DFT results

NaSO2 (P2/c), (001) surface, 11.5 Å film | HSE06 | work function: 4.17 eV
NbRu2Fe (#123) | SevenNet-l3i5 (machine-learned potential) | lowest optical phonon at the zone centre (negative if imaginary): 117.2 cm⁻¹
CuGaBr4 (#82), neutral Br-site vacancy (VBr), 30-atom simulation cell | HSE06 | calculated widest gap near the Fermi level: 1.629 eV | calculated gap between filled and empty levels: 1.629 eV | net spin moment of the cell: 1 μB | largest spin moment on one atom: 0.291 μB
GaAl4P2Sb3 (#44), neutral P-site vacancy (VP), 30-atom simulation cell, with respect to the elemental phases | r2SCAN | formation energy: 3.89 eV
Ti2TaNbC3 (#160), neutral Ta-site vacancy (VTa), 28-atom simulation cell, with respect to the elemental phases | HSE06 (remark: doubtful: it includes the strain energy of another functional's geometry) | formation energy: 6.27 eV
Ti2VCN2 (#139), neutral vanadium-site vacancy (v_V), 30-atom simulation cell | HSE06 | density of states within about 0.4 eV of the Fermi level: 0.186 states/eV per atom
CaIrAl3Ga3 (#99) | PBEsol | formation energy: -0.41 eV/atom
PtAuAl4 (P4/mmm), neutral Au vacancy, 24-atom cell | AM05 | density of states within about 0.4 eV of the Fermi level: 0.390 states/eV per atom
ordered WGe0.5Si1.5(100) (#11), film 9.1 angstroms in thickness | PBEsol | density of states within about 0.2 eV of the Fermi level: 0.474 states/eV per atom
Hf4C2SbAs (#187) | rev-vdW-DF2 | density of states within about 0.4 eV of the Fermi level: 0.434 states/eV per atom
MnFe3Co(110) (#44), film 4.0 angstroms in thickness | mBEEF (remark: doubtful: it includes the strain energy of another functional's geometry) | surface energy: 1.85 J/m2
Ru5Pt(11-20) (#187), film 6.8 angstroms in thickness | r2SCAN | work function: 4.63 eV
NaP (P212121), (001) surface, 15.1 Å film | r2SCAN | surface energy: 0.35 J/m2
TiNbWN3 (#156), neutral N-site vacancy (VN) (next to 3 Nb and 3 W), 24-atom simulation cell, with respect to the elemental phases | MACE-MPA-0 (machine-learned potential) | formation energy: 2.51 eV
Mo4C3Si (#25) | PBEsol+DMFT | largest lasting moment of a d shell in the paramagnet: 0.067 μB | largest instantaneous moment of a d shell: 1.720 μB
CdHg2Zn2Te5 (#1), Sn substituting for Zn (SnZn) (site 2 of 2), 1 out of 6 | r²SCAN+D3(BJ)-ATM | substitution energy: 1.18 eV
TiNbZn2 (#123), neutral C interstitial (C_i), 32-atom simulation cell, with respect to the elemental phases | LDA (remark: doubtful: it includes the strain energy of another functional's geometry) | formation energy: -0.46 eV
tantalum phosphide (TaP) (#11) | PBEsol | volume: 14.9 Å³/atom
RaSr3S4 (Cmmm) | PET-MAD-S 1.6 (machine-learned potential) | bulk modulus: 53 GPa
h-boron nitride | DD-r²SCANH | calculated widest gap near the Fermi level: 6.692 eV | calculated gap between filled and empty levels: 6.692 eV [measured: band gap = 6.0 eV (hexagonal)]
Ta2S, V substituting for Ta (13-fold site) in a sheet, 12.5% V | HSE12s (remark: doubtful: the moment doesn't fit the electron count, so bands are partly filled on this k-mesh) | calculated gap between filled and empty levels: 0.000 eV | net spin moment of the cell: 2.447 μB | largest spin moment on one atom: 2.187 μB
scandium(III) selenide (Sc2Se3) (#166) | rVV10 (remark: without LO-TO splitting) | highest zone-center phonon: 280 cm-1
Ca3Sc3ZnS8 (#166) | LDA | density of states within about 0.4 eV of the Fermi level: 0.249 states/eV per atom
Sc2Ag3Ga2 (Cmmm), (100) surface, 10.3 Å film | PBEsol | density of states within about 0.2 eV of the Fermi level: 0.608 states/eV per atom
NaBeSb (P63/mmc) | HSE06 | formation energy: -0.26 eV/atom
BaIr8P4(110) (#87), film 7.3 angstroms in thickness | HSEsol (remark: doubtful: it includes the strain energy of another functional's geometry) | surface energy: 2.19 J/m2
Hf2ZnC (P63/mmc), (10-10) surface, 14.0 Å film | PBEsol | surface energy: 2.22 J/m2
Bi2Sb4SeTe8 (C2/m), sheet, 1 layer | rVV10 | hole mass (harmonic mean over directions): 0.479 m_e
Hf3Zr4N7 (#12) | MGGAC | density of states within about 0.4 eV of the Fermi level: 0.313 states/eV per atom
YScAsTe (#160) | PBEsol (remark: without LO-TO splitting) | highest zone-center phonon: 247 cm-1
Ta4Ru(110) (#87), film 10.2 angstroms in thickness | HSE06 (remark: doubtful: it includes the strain energy of another functional's geometry) | surface energy: 3.39 J/m2
Sc4Zn6SiGe (#42) | HSE06 (remark: doubtful: the cell and its end members may not have kept one structure) | energy of mixing from Sc2Zn3Si and Sc2Zn3Ge in the Fmmm structure: 0.057 meV/atom